DFT results

r2SCAN+rVV10 predicts that tetragonal BiOCl (P4/nmm) has a number of electrons in occupied 3p states per Cl atom of 5.5 and a chlorine 3p band centre (filled states only, valence band top at zero) of -1.52 eV.
r²SCAN gives trigonal Ba₃Bi₂MgO₉ (P-3m1) a Pugh's ratio B/G of 1.54, a longitudinal speed of sound of 5.38 km s⁻¹, a transverse acoustic velocity of 3.17 km s⁻¹, a mean sound speed of 3.52 km s⁻¹, a TD of 427 K and a κ_min of 1.1 W m⁻¹ K⁻¹.
r²SCAN gives tetragonal CaNiIn₅ (P4/mmm) a hyperbolic spectral bandwidth Δ(ħω) of 0.00 eV and an average interband ε₂ between 800 and 2500 nm of 48.
r2SCAN+rVV10 gives orthorhombic In₂Pu₂Br₇ (Cmmm) a computed energy gap of 0.0 eV.
r²SCAN gives tetragonal Ag₂MgAlS₄ (I-4) a density of electronic states at εF of 0.54 per eV per atom.
HSE predicts that monoclinic Na₂NdPmTe₄ (P2/m) (remark: 4f levels left out) has a computed energy gap of 1.7 eV.
r²SCAN predicts that monoclinic Sc₆CN₂ (C2/m) has a number of electrons in occupied 3d states per Sc atom of 1.7, a centre of gravity of the occupied Sc 3d states with respect to the Fermi energy of -2.09 eV, a number of electrons in occupied 2p states per C atom of 3.5, a centre of gravity of the occupied C 2p states with respect to the Fermi energy of -2.59 eV, a number of electrons in occupied 2p states per N atom of 4.2 and a centre of gravity of the occupied N 2p states with respect to the Fermi energy of -4.29 eV.
r2SCAN+rVV10 gives RbAuGeS3 (C2/m) a formation enthalpy of -0.7 eV atom⁻¹.
r²SCAN gives cubic ZrPdCuGa (F-43m) a CIE L* of 72, a CIE a* of 6, a b* of 0.00 and a CIELAB chroma of 6.
r²SCAN gives iridium-193 Mössbauer spectra of rhombohedral Ba₇CaIr₂O₁₂ (R32) an Ir IS vs. Ir metal of -1.03 mm/s.
r2SCAN shifted to the HSE06 gap gives monoclinic FrRbAt₂O₆ (Pm) a long-wavelength limit of the optical refractive index n∞ of 2.12, a high-frequency dielectric constant ε∞ of 4.50, an index of refraction at 589 nm of 2.23, a static electronic birefringence of 0.114, a birefringence at a wavelength of 589 nm of 0.142 and a reciprocal dispersive power of 13.
r²SCAN predicts that LiCuSnO4 (C2/m) has a cell volume per atom of 11 Å³ per atom.
r2SCAN+rVV10 gives Mg2Al2Po5 (P-3m1) an absolute value of eQV_zz/h at the aluminum nucleus of 6.44 MHz and a highest-frequency Al NQR line of 1.93 MHz.
r²SCAN predicts that orthorhombic LaCu₃Si (Cmcm) has a ⟨q_Bader⟩(La) of 1.56 e, a ⟨q_Bader⟩(Cu) of -0.35 e and a ⟨q_Bader⟩(Si) of -0.49 e.
r²SCAN predicts that iridium-193 Mössbauer spectra of monoclinic Li₅IrO₆ (C2/m) has an Ir IS vs. Ir metal of 1.65 mm/s.
r2SCAN+rVV10 gives Cu2SiTe4 (P-42m) a ⟨q_Bader⟩(Cu) of 0.19 e, a ⟨q_Bader⟩(Si) of 0.80 e and a ⟨q_Bader⟩(Te) of -0.30 e.
HSE gives tetragonal CH₃CeO₇S (P4₁) a computed direct gap Eg^dir of 4.66 eV.
HSE gives trigonal AsSeCl (P3m1) a computed direct gap Eg^dir of 1.74 eV and a computed energy gap including spin-orbit interaction of 1.59 eV.
r²SCAN gives MgZrZnAl (Pmmm) an EFG Vzz (Mg) of 1.50 ×10²¹ V/m², an electric field gradient asymmetry η at the magnesium nucleus of 0.20, an absolute value of eQV_zz/h at the magnesium nucleus of 7.20 MHz, a highest-frequency Mg NQR line of 2.14 MHz, an EFG Vzz (Zr) of -2.54 ×10²¹ V/m² and an electric field gradient asymmetry η at the zirconium nucleus of 0.60.
HSE gives monoclinic CsCdTiCl₆ (C2) a magnitude of the largest Ti magnetic moment within atomic spheres of 0.83 Bohr magnetons.
r2SCAN+rVV10 gives orthorhombic N₂O (Pnma) a cell volume per atom of 14 Å³ per atom.
r2SCAN + SOC predicts that orthorhombic SrAcAgS₃ (Cmcm) has a magnitude of the valence-band spin splitting of 0.00 meV, a linear-in-k valence-band spin-splitting parameter of 0.00 eV Å, a magnitude of the conduction-band spin splitting of 0.00 meV and a k-linear conduction-band spin-splitting coefficient of 0.00 eV Å.
r2SCAN+U predicts that monoclinic CaFe₂F₁₀ (Pc) has a splitting between the top valence band and the next same-spin band of 0.50 eV.
r2SCAN+rVV10 gives monoclinic Li₃Pm₂DyTe₆ (C2/m) a conduction-band density-of-states effective mass of 1.0 m_e, a CB effective density of states at 300 K of 2.6e+19 cm⁻³, an energy offset of the second conduction band from the first of 0.49 eV, a hole mass of 0.54 m_e, a valence-band density-of-states effective mass of 1.1 m_e and an effective density of states in the valence band at 300 K of 3e+19 cm⁻³.
r2SCAN shifted to the HSE06 gap gives OsGa2 (Fddd) a long-wavelength limit of the optical refractive index n∞ of 4.36, a high-frequency dielectric constant ε∞ of 19.0, an index of refraction at 589 nm of 6.37, a static electronic birefringence of 0.240, a birefringence at a wavelength of 589 nm of 1.244 and a photon energy at which the direct absorption coefficient reaches 1 μm⁻¹ of 1.58 eV.
r2SCAN+rVV10 predicts that trigonal K₃At₂Cl (P-3m1) has an effective hole mass parallel to the ab plane of 1.4 m_e.
r2SCAN+rVV10 predicts that monoclinic Rb₂Dy₂US₆ (C2/m) (remark: 4f levels left out) has a computed energy gap of 1.0 eV.
r²SCAN predicts that tetragonal Y₄Pd₁₅Sb (P4/mmm) has a ⟨V_Bader⟩(Y) of 13.2 Å3, a ⟨V_Bader⟩(Pd) of 18.0 Å3 and a ⟨V_Bader⟩(Sb) of 17.0 Å3.
r2SCAN+rVV10 predicts that orthorhombic LaInSnBi (Pmmm) has a NN In–Sn separation of 3.40 Å and a NN La–Bi separation of 3.40 Å.
r²SCAN gives tetragonal SrPdAgAs₂ (P4/nmm) a maximum ρλ over the transport axes of 50.0 ×10⁻¹⁶ Ω m².
r²SCAN predicts that orthorhombic Pd₃BiSb₂ (Cmcm) has a cell volume per atom of 21 Å³ per atom.
r2SCAN+rVV10 gives monoclinic RbSrMgI₅ (C2/c) an absolute value of eQV_zz/h at the strontium nucleus of 34.9 MHz, a highest-frequency Sr NQR line of 5.80 MHz, an EFG Vzz (Mg) of -0.41 ×10²¹ V/m², an electric field gradient asymmetry η at the magnesium nucleus of 0.51, an absolute value of eQV_zz/h at the magnesium nucleus of 1.97 MHz and a highest-frequency Mg NQR line of 0.564 MHz.